{"compound": "reaction MoO2Cl2(g) + H2O(g) → Mo(s) + 3/2 O2(g) + 2 HCl(g)", "method": "ωB97M(2) with measured sublimation enthalpies", "remark": "the same calculation in ωB97M-V missed its lab check", "reaction enthalpy ΔH at T = 298 K [eV]": 7.18}
{"compound": "the reaction Ir(MeCp)(chd)(g) + 9/4 (CH3)3CNH2(g) → Ir(s) + 75/8 C2H4(g) + 9/4 HCN(g)", "system": "chd: 1,3-cyclohexadiene", "method": "ωB97M-V with measured sublimation enthalpies", "remark": "this method missed its lab check", "reaction enthalpy ΔH at T = 298 K [eV]": 9.11}
{"compound": "reaction 5/3 Al(C2H5)3(g) + 1/2 [CoCl2]2(g) → CoAl(s) + 2/3 AlCl3(g) + 5 C2H4(g) + 5/2 H2(g)", "method": "ωB97M(2) with measured sublimation enthalpies and rev-vdW-DF2's formation energy of the solid", "remark": "the same calculation in ωB97M-V missed its lab check", "reaction enthalpy ΔH at T = 298 K [eV]": 0.75}
{"compound": "reaction Pt(MeCp)(CH3)3(g) + 2 SiH3Cl(g) → PtSi(s) + cyclo[C(CH2)CHCHCHCH](g) + SiCl2(g) + 3/2 C2H4(g) + 5 H2(g)", "method": "CCSD(T) with measured sublimation enthalpies and rev-vdW-DF2's formation energy of the solid", "reaction enthalpy ΔH at T = 298 K [eV]": 0.98}
{"compound": "the reaction Co(Me-amd)2(g) + 4 SiH3Cl(g) → CoSi2(s) + HMe-amd(g) + CH3NCNCH3(g) + 2 SiCl2(g) + 1/2 C2H4(g) + 6 H2(g)", "system": "HMe-amd: N,N'-dimethylacetamidine, Me-amd: N,N'-dimethylacetamidinate", "method": "ωB97M-V with measured sublimation enthalpies and rev-vdW-DF2's formation energy of the solid", "remark": "this method missed its lab check", "reaction enthalpy ΔH at T = 298 K [eV]": 1.55}
{"compound": "reaction Ni(tmeda)Cl2(g) + 5/2 SiH3CH3(g) → NiSi2(s) + tmeda(g) + 1/2 SiCl4(g) + 5/2 H2(g) + 5/2 CH4(g)", "system": "tmeda: tetramethylethylenediamine", "method": "ωB97M(2) with measured sublimation enthalpies and rev-vdW-DF2's formation energy of the solid", "remark": "the same calculation in ωB97M-V missed its lab check", "reaction enthalpy ΔH at T = 298 K [eV]": -2.02}
{"compound": "reaction Ru(C6H6)(tmm)(g) + H2(g) → Ru(s) + C6H6(g) + 2 C2H4(g)", "system": "tmm: trimethylenemethane", "method": "ωB97M(2) with measured sublimation enthalpies", "remark": "the same calculation in ωB97M-V missed its lab check", "reaction enthalpy ΔH at T = 298 K [eV]": -0.62}
{"compound": "reaction Cu(hfac)(vtms)(g) + 7/3 [AlH(CH3)2]3(g) → CuAl2(s) + Al(hfac)(CH3)2(g) + 4 Al(CH3)3(g) + vtms(g) + 7/2 H2(g)", "system": "hfac: hexafluoroacetylacetonate, vtms: vinyltrimethylsilane, SiC5H12", "method": "ωB97M-V with measured sublimation enthalpies and rev-vdW-DF2's formation energy of the solid", "remark": "this method missed its lab check", "reaction enthalpy ΔH at T = 298 K [eV]": 0.28}